When Rb2BiCu3F12 (C2/m) is calculated with r2SCAN+U, the E_f is -2.27 eV atom⁻¹. When CaCuSn2 (Cmcm) is calculated with r²SCAN, the E_f is -0.40 eV atom⁻¹. We ran r2SCAN+rVV10 on C12H16O2 (P21/c) and found that its E_f is -0.19 eV atom⁻¹. When Sc8As4Se3 (C2/m) is calculated with r²SCAN, the E_f is -1.58 eV atom⁻¹. We ran r²SCAN on Zr5Rh (C2/m) and found that its E_f is -0.26 eV atom⁻¹. When La11Mg9Pd4 (Cmmm) is calculated with r²SCAN, the E_f is -0.38 eV atom⁻¹. When SrNi3Ti4O12 (Im-3) is calculated with r2SCAN+U, the E_f is -2.66 eV atom⁻¹. We ran r2SCAN+rVV10 on C28H28Cu2I2N6S2 (P-1) and found that its E_f is -0.02 eV atom⁻¹. When TiW (Pmmn) is calculated with r²SCAN, the E_f is -0.01 eV atom⁻¹. We ran r²SCAN on Rb2BaPu3O12 (R-3m) and found that its E_f is -2.58 eV atom⁻¹. We ran r²SCAN on Zr9In2Sn (P4/mmm) and found that its E_f is -0.33 eV atom⁻¹. When MoNiPt6 (P4/mmm) is calculated with r²SCAN, the E_f is -0.21 eV atom⁻¹. When Ga4GeS4 (Pa-3) is calculated with r²SCAN, the E_f is -0.68 eV atom⁻¹. When Na2CuSnCl6 (R3) is calculated with r²SCAN, the E_f is -1.37 eV atom⁻¹. When Nb4W3Mn (P4/mmm) is calculated with r²SCAN, the E_f is 0.00 eV atom⁻¹. When Mg2SnO4 (Pbam) is calculated with r²SCAN, the E_f is -2.47 eV atom⁻¹. We ran r²SCAN on Y2Pt4CuGe3 (P-4m2) and found that its E_f is -0.90 eV atom⁻¹. When HfAuSi (Cmcm) is calculated with r²SCAN, the E_f is -0.54 eV atom⁻¹. When Y2RuGa6 (P-3m1) is calculated with r²SCAN, the E_f is -0.56 eV atom⁻¹. We ran r2SCAN+rVV10 on RbCuTeSe3 (P21/m) and found that its E_f is -0.45 eV atom⁻¹. We ran r2SCAN+rVV10 on RbGeSbBr6 (P312) and found that its E_f is -0.91 eV atom⁻¹. When tetragonal Ru2Ge3 is calculated with r²SCAN, the E_f is -0.32 eV atom⁻¹. When Ba2MgGa3Sn4 (P-4m2) is calculated with r²SCAN, the E_f is -0.45 eV atom⁻¹. When C28H32N16 (P-1) is calculated with r2SCAN+rVV10, the E_f is 0.03 eV atom⁻¹.